First-principles data

HfMn2Co9 (R-3m) was studied in DFT-r2SCAN, where its magnitude of the spin contribution to the hafnium magnetic moment in the presence of SOC equals 0.37 Bohr magnetons, its magnitude of the spin contribution to the manganese magnetic moment in the presence of SOC equals 3.80 Bohr magnetons and its total spin magnetic moment with spin-orbit coupling equals 22.56 μB per formula unit.
Within DFT-r2SCAN, La2UPuN4 (P2/m) is found to have a magnitude of the spin contribution to the uranium magnetic moment in the presence of SOC of 0.55 Bohr magnetons and a magnitude of the spin contribution to the plutonium magnetic moment in the presence of SOC of 3.99 Bohr magnetons.
Within DFT-r2SCAN, Co5Ir (C2/m) is found to have a magnitude of the spin contribution to the cobalt magnetic moment in the presence of SOC of 2.02 Bohr magnetons, a magnitude of the spin contribution to the iridium magnetic moment in the presence of SOC of 0.83 Bohr magnetons and a total spin magnetic moment with spin-orbit coupling of 10.42 μB per formula unit.
HfTi5Mn4 (P4/mmm) was studied in DFT-r2SCAN, where its magnitude of the spin contribution to the hafnium magnetic moment in the presence of SOC equals 0.15 Bohr magnetons and its total spin magnetic moment with spin-orbit coupling equals 3.20 μB per formula unit.
NiPt6Ga2 (C2/m) was studied in DFT-r2SCAN, where its magnitude of the spin contribution to the nickel magnetic moment in the presence of SOC equals 1.01 Bohr magnetons.
Within DFT-r2SCAN, CdPuF5 (C2/c) is found to have a magnitude of the spin contribution to the plutonium magnetic moment in the presence of SOC of 4.19 Bohr magnetons and a total spin magnetic moment with spin-orbit coupling of 4.86 μB per formula unit.
ZrFeRuSn (F-43m) was studied in DFT-r2SCAN, where its magnitude of the spin contribution to the iron magnetic moment in the presence of SOC equals 2.49 Bohr magnetons and its magnitude of the spin contribution to the ruthenium magnetic moment in the presence of SOC equals 0.23 Bohr magnetons.
CdGeIrO6 (P-31c) was studied in DFT-r2SCAN, where its magnitude of the spin contribution to the iridium magnetic moment in the presence of SOC equals 0.95 Bohr magnetons and its magnitude of the spin contribution to the oxygen magnetic moment in the presence of SOC equals 0.15 Bohr magnetons.
Pb2Cu3B4O11 (P2/c) was studied in DFT-r2SCAN, where its magnitude of the spin contribution to the copper magnetic moment in the presence of SOC equals 0.66 Bohr magnetons.
Within r2SCAN+U, FeSn2F6 (P21/c) is found to have a magnitude of the spin contribution to the iron magnetic moment in the presence of SOC of 3.47 Bohr magnetons.
Rb2RuTa3O12 (R-3m) was studied in DFT-r2SCAN, where its magnitude of the spin contribution to the ruthenium magnetic moment in the presence of SOC equals 0.50 Bohr magnetons and its total spin magnetic moment with spin-orbit coupling equals 0.98 μB per formula unit.
Rb3TlPu2O9 (P-3m1) was studied in r2SCAN+U, where its magnitude of the spin contribution to the plutonium magnetic moment in the presence of SOC equals 1.34 Bohr magnetons.